Computed values

Ag<sub>3</sub>Au<sub>3</sub>Sb<sub>2</sub> (silver gold antimonide) [#160] | PET-OMat-S (machine-learned potential) | volume per atom: 20 Å³ per atom
KLaHf<sub>2</sub>O<sub>6</sub> (potassium lanthanum hafnium oxide) [#121] | vdW-DF-cx (remark: doubtful: it includes the strain energy of another functional's geometry) | formation energy from the elements: -3.5 eV/atom
intermetallic MnFe<sub>2</sub>Ni<sub>9</sub> [#164] | MEAM (force field) | elastic stiffness c44: 73.51 GPa | Poisson's ratio ν<sub>H</sub> in the Hill approximation: 0.303 | longitudinal sound velocity v<sub>l</sub> (polycrystalline): 5.841 km s⁻¹ | transverse wave speed c<sub>T</sub> in a polycrystalline solid: 3.106 km s⁻¹ | Debye temperature derived from elastic moduli: 461.0 K
SnGeSi<sub>3</sub> [#160] | DFT (PBE) | density of states N(E) averaged over approximately E<sub>F</sub> ± 0.2 eV: 0.042 states/eV per atom